Computed values

Calculations on the gas-phase electron-impact dissociative ionization LaO + e⁻ → O⁺ + La + 2e⁻ with PBE0-D3(BJ)//ωB97X-D3(BJ) (remark: not checked against measurements; includes a large, rough spin-orbit shift; an atom's spin-orbit lowering may be too small) yield a minimum energy thermochemically required for the reaction at 0 K of 21.50 eV.

Calculations on the dissociative attachment process e + SiH$_3$(NCO) → H + SiH$_2$(NCO)⁻ in the gas phase with CCSD(T)//ωB97X-D3(BJ) (remark: not checked against measurements) yield a minimum energy thermochemically required for the reaction at 0 K of 2.00 eV.

With ωB97M-V//ωB97X-D3(BJ), we obtain for the gas-phase dissociative electron attachment e⁻ + GaCl2(SMe) → GaCl(SMe) + Cl⁻ (remark: not checked against measurements) a minimum energy thermochemically required for the reaction at 0 K of 0.64 eV.

Calculations on the gas-phase dissociative electron attachment e⁻ + Ga(CH2tBu)Cl2 → GaCl2 + CH2tBu⁻ with ωB97M-V//ωB97X-D3(BJ) (remark: not checked against measurements) yield a minimum energy thermochemically required for the reaction at 0 K of 3.04 eV.

Calculations on the gas-phase dissociative ionization e⁻ + Ag(PMe3) → Ag⁺ + PMe3 + 2 e⁻ with ωB97M-V//ωB97X-D3(BJ) (remark: not checked against measurements; unsure, as CCSD(T) disagrees) yield a minimum energy thermochemically required for the reaction at 0 K of 7.72 eV.

Calculations on the reaction MoSCl$_2$(g) + e⁻ → MoCl$_2$⁺(g) + S(g) + 2e⁻ with ωB97M-V//ωB97X-D3(BJ) (remark: not checked against measurements) yield a minimum energy thermochemically required for the reaction at 0 K of 13.10 eV.

Calculations on the reaction SnO(OH)$_2$(g) + e⁻ → Sn(OH)$_2$⁺(g) + O(g) + 2e⁻ with CCSD(T)//ωB97X-D3(BJ) (remark: not checked against measurements) yield a minimum energy thermochemically required for the reaction at 0 K of 12.06 eV.

With B2GP-PLYP-D3(BJ)//ωB97X-D3(BJ), we obtain for dissociative electron capture by Cu(NH$_2$)$_2$ in the gas phase giving Cu(NH$_2$) + NH$_2$⁻ (remark: not checked against measurements; the double hybrid and the other functionals disagree) a minimum energy thermochemically required for the reaction at 0 K of 1.26 eV.

With CCSD(T)//ωB97X-D3(BJ), we obtain for the gas-phase ion-pair formation e⁻ + SiMe3Et → SiMe3⁺ + C2H5⁻ + e⁻ (remark: not checked against measurements) a minimum energy thermochemically required for the reaction at 0 K of 10.26 eV.

With PBE0-D3(BJ)//ωB97X-D3(BJ), we obtain for gas-phase negative ion formation via e⁻ + TiOBr → TiBr + O⁻ (remark: not checked against measurements) a minimum energy thermochemically required for the reaction at 0 K of 5.41 eV.

Calculations on electron-impact ion-pair formation from gas-phase Zn(OSiH$_3$) giving Zn⁺ + SiH$_3$O⁻ with PBE0-D3(BJ)//ωB97X-D3(BJ) (remark: not checked against measurements) yield a minimum energy thermochemically required for the reaction at 0 K of 8.24 eV.

With r2SCAN-D4//ωB97X-D3(BJ), we obtain for the gas-phase ion-pair formation e⁻ + CaCl2 → CaCl⁺ + Cl⁻ + e⁻ (remark: not checked against measurements) a minimum energy thermochemically required for the reaction at 0 K of 7.28 eV.

With ωB97M-V//ωB97X-D3(BJ), we obtain for the gas-phase reaction e + Pt(PF$_3$) → Pt⁺ + PF$_3$ + 2e (remark: not checked against measurements; unsure, as CCSD(T) disagrees; includes a large, rough spin-orbit shift) a minimum energy thermochemically required for the reaction at 0 K of 11.28 eV.

Calculations on the electron-induced dipolar dissociation of gaseous SnH(CF$_3$) into SnH⁺ and CF$_3$⁻ with PBE0-D3(BJ)//ωB97X-D3(BJ) (remark: not checked against measurements) yield a minimum energy thermochemically required for the reaction at 0 K of 8.08 eV.

Calculations on the gas-phase dissociative electron attachment e⁻ + BuPO3H2 → CH2CH2P(O)(OH)2 + C2H5⁻ (parent molecule: butylphosphonic acid) with ωB97M-V//ωB97X-D3(BJ) (remark: not checked against measurements) yield a minimum energy thermochemically required for the reaction at 0 K of 3.99 eV.

Calculations on the gas-phase dissociative electron attachment e⁻ + SiMe3(OPh) → SiMe3 + OPh⁻ with PBE0-D3(BJ)//ωB97X-D3(BJ) (remark: not checked against measurements) yield a minimum energy thermochemically required for the reaction at 0 K of 1.94 eV.

Calculations on the gas-phase dissociative ionization e⁻ + AlMe2(StBu) → AlMe2⁺ + StBu + 2 e⁻ with PBE0-D3(BJ)//ωB97X-D3(BJ) (remark: not checked against measurements) yield a minimum energy thermochemically required for the reaction at 0 K of 10.05 eV.

Calculations on gas-phase HfCl⁺ production via e⁻ + HfCl(NH$_3$) → HfCl⁺ + NH$_3$ + 2e⁻ with CCSD(T)//ωB97X-D3(BJ) (remark: not checked against measurements) yield a minimum energy thermochemically required for the reaction at 0 K of 8.12 eV.

Calculations on the gas-phase dissociative electron attachment e⁻ + InBr3 → InBr2⁻ + Br with r2SCAN-D4//ωB97X-D3(BJ) (remark: not checked against measurements) yield a minimum energy thermochemically required for the reaction at 0 K of -0.07 eV.

With PBE0-D3(BJ)//ωB97X-D3(BJ), we obtain for the gas-phase dissociative ionization e⁻ + TiOBr2 → TiBr2⁺ + O + 2 e⁻ (remark: not checked against measurements) a minimum energy thermochemically required for the reaction at 0 K of 14.24 eV.

With B2GP-PLYP-D3(BJ)//ωB97X-D3(BJ), we obtain for the gas-phase dissociative electron attachment e⁻ + ZrCp2 → ZrCp + Cp⁻ (remark: not checked against measurements; a ground state's spin is unsure) a minimum energy thermochemically required for the reaction at 0 K of 3.27 eV.

Calculations on the electron-induced dipolar dissociation of gaseous Ta(NH$_2$)$_4$ into Ta(NH$_2$)$_3$⁺ and NH$_2$⁻ with B2GP-PLYP-D3(BJ)//ωB97X-D3(BJ) (remark: not checked against measurements) yield a minimum energy thermochemically required for the reaction at 0 K of 8.87 eV.

Calculations on the gas-phase dissociative electron attachment e⁻ + nPrCHO → nPr + HCO⁻ (parent molecule: butanal) with r2SCAN-D4//ωB97X-D3(BJ) (remark: not checked against measurements) yield a minimum energy thermochemically required for the reaction at 0 K of 3.05 eV.

Calculations on the gas-phase ion-pair formation e⁻ + CMe4 → CH2tBu⁺ (rearranged) + H⁻ + e⁻ (parent molecule: neopentane) with PBE0-D3(BJ)//ωB97X-D3(BJ) (remark: not checked against measurements) yield a minimum energy thermochemically required for the reaction at 0 K of 10.03 eV.

Calculations on the gas-phase dissociative ionization e⁻ + GaMe(OH) → GaMe + OH⁺ + 2 e⁻ with CCSD(T)//ωB97X-D3(BJ) (remark: not checked against measurements) yield a minimum energy thermochemically required for the reaction at 0 K of 15.83 eV.

Calculations on the gas-phase dissociative ionization e⁻ + SnMeF → SnMe⁺ + F + 2 e⁻ with r2SCAN-D4//ωB97X-D3(BJ) (remark: not checked against measurements) yield a minimum energy thermochemically required for the reaction at 0 K of 11.98 eV.

Calculations on the gas-phase dissociative ionization e⁻ + LaHCl2 → LaCl2 + H⁺ + 2 e⁻ with r2SCAN-D4//ωB97X-D3(BJ) (remark: not checked against measurements) yield a minimum energy thermochemically required for the reaction at 0 K of 16.40 eV.

Calculations on the gas-phase dissociative ionization e⁻ + BrCN → CBr⁺ + N + 2 e⁻ (parent molecule: cyanogen bromide) with ωB97M-V//ωB97X-D3(BJ) yield a minimum energy thermochemically required for the reaction at 0 K of 16.78 eV.

Calculations on the dissociative (e,2e) reaction of gas-phase PbS$_2$ leading to neutral PbS and the S⁺ ion with B2GP-PLYP-D3(BJ)//ωB97X-D3(BJ) (remark: not checked against measurements) yield a minimum energy thermochemically required for the reaction at 0 K of 11.98 eV.

Calculations on the gas-phase dissociative ionization e⁻ + SnH3Ph → SnH3 + Ph⁺ + 2 e⁻ with B2GP-PLYP-D3(BJ)//ωB97X-D3(BJ) (remark: not checked against measurements) yield a minimum energy thermochemically required for the reaction at 0 K of 11.56 eV.

Calculations on the dissociative attachment process e + TiCl(OH)$_3$ → Cl + Ti(OH)$_3$⁻ in the gas phase with B2GP-PLYP-D3(BJ)//ωB97X-D3(BJ) (remark: not checked against measurements) yield a minimum energy thermochemically required for the reaction at 0 K of 4.07 eV.

Calculations on the gas-phase ion-pair formation e⁻ + Ir(Me-amd)(C2H4)2 → Ir(Me-amd)(C2H4)⁻ + C2H4⁺ + e⁻ (Me-amd: N,N'-dimethylacetamidinato) with B2GP-PLYP-D3(BJ)//ωB97X-D3(BJ) (remark: not checked against measurements) yield a minimum energy thermochemically required for the reaction at 0 K of 11.69 eV.